Computed values

crystal & space group & system & theory & result \\
\hline
ordered In₁.₅Al₀.₅O₃ & R-3, #148 & neutral O vacancy (VO), O-rich & r²SCAN & defect formation enthalpy ΔH_f 4.6 eV \\
Ti4Cu2In5 & P2/m & - & r²SCAN & density 7.35 g/cm³; decomposition energy (negative if stable) 41 meV/atom; cohesive energy E_c 3.70 eV per atom; N(E_F) 0.41 per eV per atom \\
GaH₂LaPt & P6₃/mmc, #194 & neutral La vacancy (VLa), La-rich & r²SCAN & defect formation enthalpy ΔH_f 4.0 eV \\
CaMg₈S₂₄Zn₁₅ & P1, #1 & - & r²SCAN & net magnetic moment μ 0.0 μB/atom \\